{"compound": "aluminum (Al)", "space_group": "Fm-3m, No. 225", "system": "solute Si on the (111) surface, Si dopant occupying a step-edge Al lattice site, one dopant per 8.5 Å step length, non-reconstructed (332) vicinal slab, 13.1 Å terraces, close-packed B-step with a triangular microfacet", "method": "GGA-PBEsol", "z − z(unrelaxed step edge) [Å]": -0.19, "lateral distance from the unrelaxed step edge (positive towards the lower terrace) [Å]": -0.28, "minimum Si-Al distance [Å]": 2.60}